a lone Pt adatom on stepped Rh(111) at the B step (triangular microfacet) was studied in r2SCAN+rVV10 (remark: this method missed its lab check on barriers; the slab's magnetism may be an artefact), where its energy barrier for adatom hops across the upper terrace equals 0.218 eV, its hopping activation energy along the base of the step equals 0.802 eV, its E_hop for descent over the step (from the upper edge) equals 0.528 eV, its excess energy of the hop-down transition state over the terrace-hop transition state equals 0.356 eV, its exchange barrier for interlayer transport down the step, measured from the upper-edge site equals 0.361 eV and its saddle-point energy for step descent by exchange relative to the terrace-diffusion saddle point equals 0.189 eV. an Ag monomer at a close-packed step on Nb(110) was studied in RPBE (remark: the same calculation in r2SCAN+rVV10 missed its lab check on barriers; the slab's magnetism may be an artefact), where its energy barrier for adatom hops across the upper terrace equals 0.216 eV, its hopping activation energy along the base of the step equals 0.212 eV, its E_hop for descent over the step (from the upper edge) equals 0.369 eV, its excess energy of the hop-down transition state over the terrace-hop transition state equals 0.265 eV, its exchange barrier for interlayer transport down the step, measured from the upper-edge site equals 1.051 eV and its saddle-point energy for step descent by exchange relative to the terrace-diffusion saddle point equals 0.946 eV. Within RPBE, a Ni monomer at a close-packed step on Cu(100) (remark: the same calculation in r2SCAN+rVV10 missed its lab check on barriers) is found to have an energy barrier for adatom hops across the upper terrace of 0.732 eV, a hopping activation energy along the base of the step of 0.422 eV, an E_hop for descent over the step (from the upper edge) of 1.051 eV, an excess energy of the hop-down transition state over the terrace-hop transition state of 0.331 eV, an exchange barrier for interlayer transport down the step, measured from the upper-edge site of 0.472 eV and a saddle-point energy for step descent by exchange relative to the terrace-diffusion saddle point of -0.248 eV. one Hf adatom at the A step of Os(0001), the step with a square microfacet was studied in r2SCAN+rVV10 (remark: this method missed its lab check on barriers), where its energy barrier for adatom hops across the upper terrace equals 0.416 eV, its hopping activation energy along the base of the step equals 0.816 eV, its excess energy of the hop-down transition state over the terrace-hop transition state equals 0.742 eV and its saddle-point energy for step descent by exchange relative to the terrace-diffusion saddle point equals 0.893 eV. a lone Ta adatom on stepped Re(0001) at the B step (triangular microfacet) was studied in r2SCAN+rVV10 (remark: this method missed its lab check on barriers), where its energy barrier for adatom hops across the upper terrace equals 0.266 eV, its hopping activation energy along the base of the step equals 0.372 eV, its E_hop for descent over the step (from the upper edge) equals 1.659 eV, its excess energy of the hop-down transition state over the terrace-hop transition state equals 1.416 eV, its exchange barrier for interlayer transport down the step, measured from the upper-edge site equals 0.942 eV and its saddle-point energy for step descent by exchange relative to the terrace-diffusion saddle point equals 0.699 eV. Within RPBE, one Rh adatom at the A step of Ni(111), the step with a square microfacet (remark: the same calculation in r2SCAN+rVV10 missed its lab check on barriers) is found to have an energy barrier for adatom hops across the upper terrace of 0.038 eV, a hopping activation energy along the base of the step of 0.510 eV, an E_hop for descent over the step (from the upper edge) of 0.693 eV, an excess energy of the hop-down transition state over the terrace-hop transition state of 0.558 eV, an exchange barrier for interlayer transport down the step, measured from the upper-edge site of 0.193 eV and a saddle-point energy for step descent by exchange relative to the terrace-diffusion saddle point of 0.057 eV. a lone Nb adatom on stepped Al(111) at the B step (triangular microfacet) was studied in GGA-PBEsol (remark: the same calculation in r2SCAN+rVV10 missed its lab check on barriers; the adatom is metastable, as it's lower once it enters or rearranges the surface; it may sink or react before it hops), where its energy barrier for adatom hops across the upper terrace equals 0.153 eV. one Zn adatom at the A step of Hf(0001), the step with a square microfacet was studied in GGA-PBEsol (remark: the same calculation in r2SCAN+rVV10 missed its lab check on barriers), where its energy barrier for adatom hops across the upper terrace equals 0.146 eV, its hopping activation energy along the base of the step equals 0.416 eV, its E_hop for descent over the step (from the upper edge) equals 0.537 eV, its excess energy of the hop-down transition state over the terrace-hop transition state equals 0.554 eV, its exchange barrier for interlayer transport down the step, measured from the upper-edge site equals 0.698 eV and its saddle-point energy for step descent by exchange relative to the terrace-diffusion saddle point equals 0.715 eV. a single Au adatom at a B step (with a triangular microfacet) of Mg(0001) was studied in r2SCAN+rVV10 (remark: this method missed its lab check on barriers; the adatom is metastable, as it's lower once it enters or rearranges the surface), where its energy barrier for adatom hops across the upper terrace equals 0.048 eV, its hopping activation energy along the base of the step equals 0.335 eV, its E_hop for descent over the step (from the upper edge) equals 0.372 eV, its excess energy of the hop-down transition state over the terrace-hop transition state equals 0.218 eV, its exchange barrier for interlayer transport down the step, measured from the upper-edge site equals 0.019 eV and its saddle-point energy for step descent by exchange relative to the terrace-diffusion saddle point equals -0.135 eV. Within r2SCAN+rVV10, a Ru monomer at a close-packed step on Au(100) (remark: this method missed its lab check on barriers; the adatom is metastable, as it's lower once it enters or rearranges the surface) is found to have an energy barrier for adatom hops across the upper terrace of 1.022 eV, a hopping activation energy along the base of the step of 0.565 eV, an E_hop for descent over the step (from the upper edge) of 1.318 eV and an excess energy of the hop-down transition state over the terrace-hop transition state of 0.291 eV. Within r2SCAN+rVV10, a lone Ta adatom on stepped Pt(111) at the B step (triangular microfacet) (remark: this method missed its lab check on barriers; the adatom is metastable, as it's lower once it enters or rearranges the surface; the slab's magnetism may be an artefact) is found to have an energy barrier for adatom hops across the upper terrace of 0.170 eV, a hopping activation energy along the base of the step of 0.608 eV, an E_hop for descent over the step (from the upper edge) of 1.180 eV, an excess energy of the hop-down transition state over the terrace-hop transition state of 1.255 eV, an exchange barrier for interlayer transport down the step, measured from the upper-edge site of 0.078 eV and a saddle-point energy for step descent by exchange relative to the terrace-diffusion saddle point of 0.152 eV. one Nb adatom at the A step of Ru(0001), the step with a square microfacet was studied in GGA-PBEsol (remark: the same calculation in r2SCAN+rVV10 missed its lab check on barriers), where its energy barrier for adatom hops across the upper terrace equals 0.474 eV, its hopping activation energy along the base of the step equals 0.907 eV, its E_hop for descent over the step (from the upper edge) equals 0.946 eV, its excess energy of the hop-down transition state over the terrace-hop transition state equals 0.846 eV, its exchange barrier for interlayer transport down the step, measured from the upper-edge site equals 0.335 eV and its saddle-point energy for step descent by exchange relative to the terrace-diffusion saddle point equals 0.236 eV. a Ti monomer at a close-packed step on Ag(100) was studied in RPBE (remark: the same calculation in r2SCAN+rVV10 missed its lab check on barriers; the adatom is metastable, as it's lower once it enters or rearranges the surface), where its energy barrier for adatom hops across the upper terrace equals 0.542 eV, its hopping activation energy along the base of the step equals 0.307 eV, its E_hop for descent over the step (from the upper edge) equals 0.822 eV, its excess energy of the hop-down transition state over the terrace-hop transition state equals 0.349 eV, its exchange barrier for interlayer transport down the step, measured from the upper-edge site equals 0.164 eV and its saddle-point energy for step descent by exchange relative to the terrace-diffusion saddle point equals -0.308 eV. Within r2SCAN+rVV10, one Hf adatom at the A step of Pd(111), the step with a square microfacet (remark: this method missed its lab check on barriers; the adatom is metastable, as it's lower once it enters or rearranges the surface; the slab's magnetism may be an artefact) is found to have an energy barrier for adatom hops across the upper terrace of 0.062 eV, a hopping activation energy along the base of the step of 0.618 eV, an E_hop for descent over the step (from the upper edge) of 1.454 eV, an excess energy of the hop-down transition state over the terrace-hop transition state of 1.391 eV, an exchange barrier for interlayer transport down the step, measured from the upper-edge site of 0.236 eV and a saddle-point energy for step descent by exchange relative to the terrace-diffusion saddle point of 0.174 eV.